Calculated properties

Q: What does HSE06 give for TiPtCu2 intermetallic in #123?
A: The atomic volume is 13.9 Å^3/atom.

Q: What does Stillinger-Weber (force field) give for Hg2SeTe in #156 (uniaxial [1-100] strain of +2.25%, laterally clamped)?
A: The E_strain is 3.310 meV atom⁻¹ and the longitudinal stress in uniaxial tension (+) or compression (−) is 1.512 GPa.

Task: estimate the LDA result for SrPd2Ga3 in P6/mmm.
Answer: theoretical E_g 0.00 eV

Q: What does TM give for Ga2Al4N3As3 in #8?
A: The theoretical E_g is 0.00 eV.

Task: estimate the r²SCAN0 result for BeZn2STe2 in P63mc.
Answer: theoretical E_g (direct) 2.453 eV

Q: What does DSH give for hafnium germanate in #31 (at the lattice parameters of HfZrO4)?
A: The theoretical E_g is 3.30 eV.

Q: What does HSE06 give for V2Fe intermetallic in #164 (under an applied pressure of 2.5 GPa)?
A: The atomic volume is 11.6 Å^3/atom.

Q: What does r2SCAN give for Mg2STe in #156 (uniaxial [0001] strain of -3%, laterally clamped)?
A: The E_strain is 5.843 meV atom⁻¹ and the longitudinal stress in uniaxial tension (+) or compression (−) is -2.233 GPa.

Q: What does PBE0 give for the scandium aluminum nitride ScAlN2 in #141 (+1.5% (001) biaxial strain, out-of-plane dimension fixed)?
A: The theoretical E_g is 2.84 eV.

Q: What does r2SCAN give for Si9C in #160 (remark: without LO-TO splitting)?
A: The top zone-centre optical mode is 737 1/cm.

Q: What does PET-MAD-S 1.6 (machine-learned potential) give for Cd4SSeTe2 in P-42m?
A: The bulk elastic modulus is 44 GPa.

Task: estimate the r²SCAN+SOC result for B5N2Sb2As in #8.
Answer: electronic density of states near the Fermi level (within about 0.4 eV) 0.061 states/eV per atom